DFT results

Task: estimate the HSE result for O vacancy decorated with 2 H atoms near the amorphous HfO₂/amorphous InGaZn₄O₇ interface (0.6 Å from interface 1 on the amorphous InGaZn₄O₇ side) (remark: one site in one model; one charge is only metastable; the glass itself may hold the carrier; this method missed its lab check).
Answer: trap energy E_T − E_V for the +2/0 transition, with respect to the a-InGaZn₄O₇ valence band 3.29 eV